Q: What does transition-state theory on rev-vdW-DF2//r2SCAN+rVV10 give for the reaction OH* + MeSO3H → O3SMe* + H2O (MeSO3H = methanesulfonic acid) on methyl-functionalized amorphous SiO₂ (model of SiOCH) with 2.8 Si-CH₃/nm² and 1.4 OH/nm² (at a gas pressure of 10 Pa, in a 1.45 nm² simulation cell) (remark: this method missed its lab check on sticking probabilities; a higher saddle may lie on the way; a lower path may exist; one patch of a glass that a learned potential made; the saddle covers only part of the step; the slab may have a lower form)?
A: The Arrhenius activation energy of the reaction from the adsorbed state at 250 °C is 0.98 eV, the base-10 logarithm of the unimolecular rate constant from the adsorbed state in s⁻¹ at 250 °C is 2.9, the log10(k_rev/s⁻¹) at 250 °C is 4.5 and the log10 of the reaction probability per surface collision at 250 °C is -7.0.